DFT results

At the r²SCAN level, vanadium at the silicon position adjacent to a carbon self-interstitial in 4H-SiC (space group P6_3mc) (most stable configuration of each charge state) (remark: the spin is unsure; not checked against measurements) shows a P_min (q = +1, E_F at VBM), lowest principal value of the elastic dipole tensor P_ij (P > 0 for expansion) of 16.9 eV, a middle principal elastic dipole moment at charge +1, Fermi level at VBM (sign convention: positive expands the crystal) of 16.9 eV and a highest elastic dipole principal value for the defect with charge +1, Fermi level at the top of the valence band (expansion positive) of 20.3 eV.
At the r²SCAN level, Te_Si–Va_Si in diamond cubic Si (space group Fd-3m) (most stable configuration of each charge state) shows a P_min (q = -1, E_F at VBM), lowest principal value of the elastic dipole tensor P_ij (P > 0 for expansion) of -8.8 eV, a middle principal elastic dipole moment at charge -1, Fermi level at VBM (sign convention: positive expands the crystal) of -4.3 eV and a highest elastic dipole principal value for the defect with charge -1, Fermi level at the top of the valence band (expansion positive) of 0.2 eV.
At the HSE06 level, B on Si's site next to S on O's site in alpha-quartz SiO2 (space group P3221) (in its lowest form at each charge) (remark: not checked against measurements) shows a P_min (q = -1, E_F at VBM), lowest principal value of the elastic dipole tensor P_ij (P > 0 for expansion) of -3.8 eV, a middle principal elastic dipole moment at charge -1, Fermi level at VBM (sign convention: positive expands the crystal) of -1.5 eV and a highest elastic dipole principal value for the defect with charge -1, Fermi level at the top of the valence band (expansion positive) of 8.1 eV.
At the HSE06 level, Ti on Zr's site next to interstitial O in monoclinic ZrO2 (space group P21/c) (in its lowest form at each charge) (remark: not checked against measurements) shows a lowest eigenvalue of the elastic dipole tensor in charge state 0 (positive for lattice expansion) of -9.5 eV, an intermediate eigenvalue of the elastic dipole tensor in charge state 0 (positive for lattice expansion) of 2.3 eV and a highest principal component of the elastic dipole tensor, P_max (charge state 0, positive for expansion of the host) of 5.6 eV.
At the HSE06 level, Mg_Al–Va_Al in alpha-Al2O3 (space group R-3c) (most stable configuration of each charge state) (remark: the spin is unsure; the supercell may bias an open shell's anisotropy; not checked against measurements) shows a P_min (q = -1, E_F at VBM), lowest principal value of the elastic dipole tensor P_ij (P > 0 for expansion) of -1.8 eV, a middle principal elastic dipole moment at charge -1, Fermi level at VBM (sign convention: positive expands the crystal) of 13.2 eV and a highest elastic dipole principal value for the defect with charge -1, Fermi level at the top of the valence band (expansion positive) of 21.1 eV.
According to DD-r2SCAN, Re_Ge in diamond-cubic Ge (space group Fd-3m) (most stable configuration of each charge state) has a lowest eigenvalue of the elastic dipole tensor in charge state 0 (positive for lattice expansion) of -0.1 eV, an intermediate eigenvalue of the elastic dipole tensor in charge state 0 (positive for lattice expansion) of -0.1 eV and a highest principal component of the elastic dipole tensor, P_max (charge state 0, positive for expansion of the host) of 0.9 eV.
At the r²SCAN level, Sn on Ga's site next to a vacancy of As in zinc-blende GaAs (space group F-43m) (in its lowest form at each charge) shows a lowest eigenvalue of the elastic dipole tensor in charge state 0 (positive for lattice expansion) of -11.1 eV, an intermediate eigenvalue of the elastic dipole tensor in charge state 0 (positive for lattice expansion) of -3.1 eV and a highest principal component of the elastic dipole tensor, P_max (charge state 0, positive for expansion of the host) of 3.5 eV.
According to DD-r2SCAN, Zn_Al in zinc-blende AlAs (space group F-43m) (most stable configuration of each charge state) (remark: not checked against measurements) has a lowest eigenvalue of the elastic dipole tensor in charge state 0 (positive for lattice expansion) of -4.3 eV, an intermediate eigenvalue of the elastic dipole tensor in charge state 0 (positive for lattice expansion) of 2.3 eV and a highest principal component of the elastic dipole tensor, P_max (charge state 0, positive for expansion of the host) of 2.3 eV.
According to DD-r2SCAN, Hf_Al–Zn_Al in 2H-AlN (most stable configuration of each charge state) (remark: not checked against measurements) has a P_min (q = +1, E_F at VBM), lowest principal value of the elastic dipole tensor P_ij (P > 0 for expansion) of 15.4 eV, a middle principal elastic dipole moment at charge +1, Fermi level at VBM (sign convention: positive expands the crystal) of 16.9 eV and a highest elastic dipole principal value for the defect with charge +1, Fermi level at the top of the valence band (expansion positive) of 17.1 eV.
At the r²SCAN level, Fe_Ga–O_N in hexagonal GaN (most stable configuration of each charge state) (remark: not checked against measurements) shows a P_min (q = +1, E_F at VBM), lowest principal value of the elastic dipole tensor P_ij (P > 0 for expansion) of -0.8 eV, a middle principal elastic dipole moment at charge +1, Fermi level at VBM (sign convention: positive expands the crystal) of 2.8 eV and a highest elastic dipole principal value for the defect with charge +1, Fermi level at the top of the valence band (expansion positive) of 4.0 eV.
At the r²SCAN level, F_O–N_O in rhombohedral LaAlO3 (most stable configuration of each charge state) (remark: rough, as the host's stress is far from linear; not checked against measurements) shows a lowest eigenvalue of the elastic dipole tensor in charge state 0 (positive for lattice expansion) of 1.8 eV, an intermediate eigenvalue of the elastic dipole tensor in charge state 0 (positive for lattice expansion) of 2.6 eV and a highest principal component of the elastic dipole tensor, P_max (charge state 0, positive for expansion of the host) of 7.2 eV.
According to r²SCAN, Na_Ca–Na_Ca in CaF2 (space group Fm-3m) (most stable configuration of each charge state) (remark: the spin is unsure; the supercell may bias an open shell's anisotropy; not checked against measurements) has a lowest eigenvalue of the elastic dipole tensor in charge state 0 (positive for lattice expansion) of -3.0 eV, an intermediate eigenvalue of the elastic dipole tensor in charge state 0 (positive for lattice expansion) of 3.6 eV and a highest principal component of the elastic dipole tensor, P_max (charge state 0, positive for expansion of the host) of 5.5 eV.
According to HSE06, Sr_Hf–W_Hf in monoclinic HfO2 (most stable configuration of each charge state) (remark: not checked against measurements) has a lowest eigenvalue of the elastic dipole tensor in charge state 0 (positive for lattice expansion) of 5.8 eV, an intermediate eigenvalue of the elastic dipole tensor in charge state 0 (positive for lattice expansion) of 12.1 eV and a highest principal component of the elastic dipole tensor, P_max (charge state 0, positive for expansion of the host) of 15.2 eV.
According to HSE06, Va_Ga–Va_Sb in zinc-blende GaSb (most stable configuration of each charge state) (remark: not checked against measurements) has a lowest eigenvalue of the elastic dipole tensor in charge state 0 (positive for lattice expansion) of -2.2 eV, an intermediate eigenvalue of the elastic dipole tensor in charge state 0 (positive for lattice expansion) of 1.4 eV and a highest principal component of the elastic dipole tensor, P_max (charge state 0, positive for expansion of the host) of 1.4 eV.
According to r²SCAN, W_i in zircon-type ZrSiO4 (at the global minimum of its migration energy profile) (remark: the supercell may bias an open shell's anisotropy; not checked against measurements) has a P_min (q = +2, E_F at VBM), lowest principal value of the elastic dipole tensor P_ij (P > 0 for expansion) of 13.9 eV, a middle principal elastic dipole moment at charge +2, Fermi level at VBM (sign convention: positive expands the crystal) of 15.0 eV and a highest elastic dipole principal value for the defect with charge +2, Fermi level at the top of the valence band (expansion positive) of 27.4 eV.
According to DD-r2SCAN, Ge_Si–O_N in beta-Si3N4 (space group P6_3/m) (most stable configuration of each charge state) (remark: not checked against measurements) has a P_min (q = +1, E_F at VBM), lowest principal value of the elastic dipole tensor P_ij (P > 0 for expansion) of 3.6 eV, a middle principal elastic dipole moment at charge +1, Fermi level at VBM (sign convention: positive expands the crystal) of 5.0 eV and a highest elastic dipole principal value for the defect with charge +1, Fermi level at the top of the valence band (expansion positive) of 5.0 eV.
According to HSEsol, Sb on Sn's site next to Zn on Sn's site in rutile SnO2 (space group P42/mnm) (in its lowest form at each charge) (remark: not checked against measurements) has a P_min (q = -1, E_F at VBM), lowest principal value of the elastic dipole tensor P_ij (P > 0 for expansion) of -4.1 eV, a middle principal elastic dipole moment at charge -1, Fermi level at VBM (sign convention: positive expands the crystal) of -2.1 eV and a highest elastic dipole principal value for the defect with charge -1, Fermi level at the top of the valence band (expansion positive) of -1.7 eV.
According to DD-r2SCAN, Al on Mg's site next to a vacancy of Mg in MgO (space group Fm-3m) (in its lowest form at each charge) (remark: the supercell may bias an open shell's anisotropy; not checked against measurements) has a P_min (q = +1, E_F at VBM), lowest principal value of the elastic dipole tensor P_ij (P > 0 for expansion) of -3.8 eV, a middle principal elastic dipole moment at charge +1, Fermi level at VBM (sign convention: positive expands the crystal) of -2.0 eV and a highest elastic dipole principal value for the defect with charge +1, Fermi level at the top of the valence band (expansion positive) of 0.4 eV.
At the PBEsol level, Zn_i in sinoite (Si2N2O) (at the global minimum of its migration energy profile) (remark: not checked against measurements) shows a P_min (q = +2, E_F at VBM), lowest principal value of the elastic dipole tensor P_ij (P > 0 for expansion) of -15.0 eV, a middle principal elastic dipole moment at charge +2, Fermi level at VBM (sign convention: positive expands the crystal) of -14.2 eV and a highest elastic dipole principal value for the defect with charge +2, Fermi level at the top of the valence band (expansion positive) of -11.2 eV.
At the HSE06 level, Mg_Ga–Ga_i in beta-Ga2O3 (space group C2/m) (most stable configuration of each charge state) (remark: not checked against measurements) shows a lowest eigenvalue of the elastic dipole tensor in charge state 0 (positive for lattice expansion) of 13.3 eV, an intermediate eigenvalue of the elastic dipole tensor in charge state 0 (positive for lattice expansion) of 24.6 eV and a highest principal component of the elastic dipole tensor, P_max (charge state 0, positive for expansion of the host) of 43.4 eV.
At the DD-r2SCAN level, Ga_Ge–Ga_Ge in argutite (GeO2) (most stable configuration of each charge state) (remark: the supercell may bias an open shell's anisotropy; not checked against measurements) shows a lowest eigenvalue of the elastic dipole tensor in charge state 0 (positive for lattice expansion) of 1.4 eV, an intermediate eigenvalue of the elastic dipole tensor in charge state 0 (positive for lattice expansion) of 16.7 eV and a highest principal component of the elastic dipole tensor, P_max (charge state 0, positive for expansion of the host) of 22.8 eV.
According to r²SCAN, Mg_C–N_C in C (space group Fd-3m) (most stable configuration of each charge state) has a P_min (q = -1, E_F at VBM), lowest principal value of the elastic dipole tensor P_ij (P > 0 for expansion) of 28.4 eV, a middle principal elastic dipole moment at charge -1, Fermi level at VBM (sign convention: positive expands the crystal) of 29.3 eV and a highest elastic dipole principal value for the defect with charge -1, Fermi level at the top of the valence band (expansion positive) of 29.3 eV.
According to HSE06, F_O–Va_O in hexagonal La2O3 (most stable configuration of each charge state) (remark: the supercell may bias an open shell's anisotropy; not checked against measurements) has a P_min (q = -1, E_F at VBM), lowest principal value of the elastic dipole tensor P_ij (P > 0 for expansion) of 3.3 eV, a middle principal elastic dipole moment at charge -1, Fermi level at VBM (sign convention: positive expands the crystal) of 6.4 eV and a highest elastic dipole principal value for the defect with charge -1, Fermi level at the top of the valence band (expansion positive) of 9.6 eV.
According to DD-r2SCAN, Sr_Hf–Ti_Hf in ordered Hf0.5Zr0.5O2 (space group Pc) (ordered phase of the alloy, minimum-energy defect configuration at each q) (remark: not checked against measurements) has a P_min (q = -2, E_F at VBM), lowest principal value of the elastic dipole tensor P_ij (P > 0 for expansion) of 11.4 eV, a middle principal elastic dipole moment at charge -2, Fermi level at VBM (sign convention: positive expands the crystal) of 14.9 eV and a highest elastic dipole principal value for the defect with charge -2, Fermi level at the top of the valence band (expansion positive) of 24.4 eV.